- gas-phase dissociative ionization e⁻ + SnMe3(OSiH3) → SnMe2(OSiH3) + CH3⁺ + 2 e⁻: r2SCAN-D4//ωB97X-D3(BJ) (remark: not checked against measurements) minimum energy thermochemically required for the reaction at 0 K 12.81 eV
- the gas-phase oxygen transfer MoO2F2 + CO → MoOF2 + CO2: PBE0-D3(BJ)//ωB97X-D3(BJ) (remark: the same calculation in ωB97M-V missed its lab check on activation energies) enthalpy of activation at 298 K (singlet pathway, from separated reactants) 91.3 kJ mol⁻¹
- alpha-Al2O3 in R-3c, Li on Al's site, charge -2, atom: Al with 6 O at 1.88 to 1.94 Å, 2.7 Å from the defect: r2SCAN Al Bader charge q (ground state) 2.51 e, change in Al Bader charge relative to the perfect crystal 0.00 e
- beta-trisilicon tetranitride in P6_3/m, no. 176, carbon–titanium complex (C_{Si}–Ti_{Si}), charge +1, C1 symmetry, local vibrational mode: the highest of 2, mainly a stretch of N-C: r2SCAN mode kinetic energy fraction on the defect C 0.64, fraction of the mode's kinetic energy on one N atom 1.36 Å from the defect C atom 0.23, kinetic energy distribution (KED) fraction for the more strongly contributing of 2 N atoms located 1.39 Å from the defect C 0.03, fractional contribution to the mode's kinetic energy from the smaller contributor of 2 nitrogen atoms 1.39 Å from the defect's carbon 0.03, tilt of the defect C atom's oscillation direction away from the c-axis 35 deg